Simulation summary

When Y2Sn2O5S2 (#139) is calculated with r2SCAN+rVV10, the electrons' distance to the next band at their edge is 1.16 eV, the holes' least distance to the next band, among the states near their edge is 0.00 eV, the hole mass in the lightest direction is 0.55 mₑ, the distance from the holes' edge to the other spin's is 0.00 eV and the holes' distance to the next band at their edge is 0.00 eV.

When Zr4O5N2 (#41) is calculated with r²SCAN, the density is 5.91 g/cm³, the energy above competing phases is 69 meV/atom and the cohesive energy is 7.30 eV/atom.

When Sc2HfTaCN3 (#99) is calculated with r²SCAN, the volume is 11 Å³/atom.

When TlLa2TaMo2O12 (P-1) is calculated with r²SCAN, the bulk modulus is 54 GPa.

We ran r²SCAN on the Ta3N(10-11) surface (#167) and found that its surface energy is 2.9 J/m2.

We ran r2SCAN+rVV10 on Tl2Hg2ZnS4 (#60) and found that its formation energy is -0.4 eV/atom.

We ran r2SCAN+rVV10 on Ge2SbAsSe2 (#156) and found that its density is 5.70 g/cm³, its energy above competing phases is 51 meV/atom, its cohesive energy is 3.36 eV/atom and its states at Fermi level is 0.05 per eV per atom.

We ran r²SCAN on CsTaW2N6 (#141) and found that its net magnetic moment is 0.0 μB/atom.